Crystal  Symmetry  Theory  Net moment [μB/atom]
L12 TaCo3  Pm-3m  DFT (r2SCAN)  0.46
PaAl3  P63/mmc  DFT (PBEsol)  0.00